{"formula": "trigonal C1 N2 Nb1 Ta2", "sg": "P3m1, No. 156", "case": "(11-20)-oriented surface, 7.4 Å thick", "xc": "optB88-vdW", "work function [eV]": 4.09}
{"formula": "Bi4 Pt2 Rh1", "case": "(001) surface slab, ca. 12 Å thick, in the ordered crystal's own setting, outermost Bi sites occupied by Sn", "xc": "MGGAC", "work function [eV]": 4.69}
{"formula": "MoReS3Te", "sg": "Pmn21", "case": "sheet, 4 layers", "xc": "rVV10", "remark": "doubtful", "work function [eV]": 4.60}
{"formula": "rhombohedral Ca1 Se1 Te1 Y1", "sg": "R3m, No. 160", "case": "(11-20)-oriented surface, 4.2 Å thick", "xc": "LDA", "work function [eV]": 3.06}
{"formula": "Fe2Hf3Si4", "sg": "C2/m", "case": "(010) surface, 3.9 Å film", "xc": "HSE06", "work function [eV]": 4.26}
{"formula": "HgBi2", "sg": "P-3m1", "case": "(10-10) surface, 3.9 Å film", "xc": "HSE06", "work function [eV]": 4.27}
{"formula": "tetragonal Cr1 Ir2 Rh1", "sg": "I-4m2, No. 119", "case": "(100)-oriented surface, 3.8 Å thick", "xc": "r2SCAN+rVV10", "remark": "doubtful", "work function [eV]": 4.77}
{"formula": "tetragonal Al1 Cu2 Zr5", "sg": "I4/mmm, No. 139", "case": "(100)-oriented surface, 10.7 Å thick", "xc": "HSEsol", "work function [eV]": 3.70}
{"formula": "Au4 Mn1 Y1", "case": "(110) surface slab, ~8 Å thick, outermost Au replaced by Pd", "xc": "PBEsol", "work function [eV]": 4.00}
{"formula": "hexagonal Cu3 Ge2 La1", "sg": "P63/mmc, No. 194", "case": "(10-10)-oriented surface, 7.1 Å thick", "xc": "r2SCAN", "work function [eV]": 3.50}
{"formula": "orthorhombic Al1 La1 Mg1 Ni1", "sg": "Cmc21, No. 36", "case": "(110)-oriented surface, 11.9 Å thick", "xc": "HISS+SOC", "work function [eV]": 4.10}
{"formula": "tetragonal Ta3 W5", "sg": "P4/mmm, No. 123", "case": "(110)-oriented surface, 4.5 Å thick", "xc": "r2SCAN", "work function [eV]": 4.71}
{"formula": "hexagonal Hf5 Mo1 N6", "sg": "P-62m, No. 189", "case": "(10-10)-oriented surface, 13.8 Å thick", "xc": "PBEsol", "work function [eV]": 3.94}
{"formula": "YbPtGe", "sg": "Pnma", "case": "(001) surface, 7.4 Å film", "xc": "TM", "work function [eV]": 3.12}
{"formula": "rhombohedral Al2 La4 Zn1", "sg": "R-3m, No. 166", "case": "(10-11)-oriented surface, 8.9 Å thick", "xc": "r2SCAN", "work function [eV]": 2.94}
{"formula": "cubic Co1 Fe1 Ga1 Ti1", "sg": "F-43m, No. 216", "case": "(110)-oriented surface, 8.1 Å thick", "xc": "PBEsol", "work function [eV]": 4.61}
{"formula": "Cs2Sb", "sg": "Pnma", "case": "(010) surface, 9.5 Å film", "xc": "r2SCAN", "work function [eV]": 1.65}
{"formula": "monoclinic Nb2 S4 Se2 W1", "sg": "Cm, No. 8", "case": "nanosheet, 2-layer stack", "xc": "r2SCAN+D3(BJ)", "remark": "doubtful", "work function [eV]": 6.09}
{"formula": "tetragonal N3 Y1 Zr2", "sg": "I4/mmm, No. 139", "case": "(001)-oriented surface, 7.0 Å thick", "xc": "PBEsol", "remark": "doubtful", "work function [eV]": 2.63}
{"formula": "Sc2RuNi", "sg": "P4/mmm", "case": "(110) surface, 6.7 Å film", "xc": "BEEF-vdW", "work function [eV]": 4.16}
{"formula": "tetragonal Ir2 Mg2 Sr1", "sg": "I4/mmm, No. 139", "case": "(100)-oriented surface, 13.1 Å thick", "xc": "PBEsol", "work function [eV]": 3.76}
{"formula": "monoclinic Fe1 N2 Sr1", "sg": "P21/c, No. 14", "case": "(110)-oriented surface, 8.8 Å thick", "xc": "LDA", "work function [eV]": 1.84}
{"formula": "tetragonal Ag2 Al1", "sg": "P4/nmm, No. 129", "case": "(100)-oriented surface, 4.3 Å thick", "xc": "WC", "work function [eV]": 4.34}
{"formula": "orthorhombic Al1 Ge1 Pt4 Sc2", "sg": "Amm2, No. 38", "case": "(010)-oriented surface, 5.3 Å thick", "xc": "r2SCAN+SOC", "work function [eV]": 4.13}
{"formula": "BaAu2", "sg": "I41/amd", "case": "(110) surface, 6.3 Å film", "xc": "PBEsol", "work function [eV]": 3.02}
{"formula": "AlB2-type TaB2", "sg": "P6/mmm", "case": "(10-11) surface, 16.6 Å film", "xc": "HISS", "work function [eV]": 4.42, "experimental value": "TaB2 (P6/mmm): work function = 4.06 eV (extrapolated to 0 K from linear high-temperature dependence)"}
{"formula": "orthorhombic Mo1 W2", "sg": "Cmcm, No. 63", "case": "(001)-oriented surface, 6.7 Å thick", "xc": "PBEsol", "work function [eV]": 4.90}
{"formula": "CaPtPdIn", "sg": "F-43m", "case": "(110) surface, 4.7 Å film", "xc": "HSE06", "work function [eV]": 3.05}
{"formula": "tetragonal Fe8 Mn1", "sg": "I4/mmm, No. 139", "case": "(110)-oriented surface, 11.8 Å thick", "xc": "SOGGA", "work function [eV]": 4.88}
{"formula": "trigonal Pt1 Sb1 Se1", "sg": "P3m1, No. 156", "case": "(11-20)-oriented surface, 3.9 Å thick", "xc": "r2SCAN", "work function [eV]": 4.86}
{"formula": "Mg2YPd", "sg": "Cmcm", "case": "(001) surface, 16.5 Å film", "xc": "PBEsol", "work function [eV]": 3.28}
{"formula": "cubic O1 Sn2 Ti6", "sg": "Fm-3m, No. 225", "case": "(111)-oriented surface, 9.5 Å thick", "xc": "LDA", "work function [eV]": 4.12}